First-principles data

an optimally tuned hybrid (PBE-based) run on LaZn3As3 (Pnma) finished: SR exact-exchange weight from optimal tuning = 25.3 %, second central moment of the Wannier function used in the tuning procedure = 4.08 Å²
an optimally tuned hybrid (PBE-based) run on Cu2TiSe3 (C2/m, No. 12) finished: SR exact-exchange weight from optimal tuning = 27.0 %, second central moment of the Wannier function used in the tuning procedure = 2.49 Å²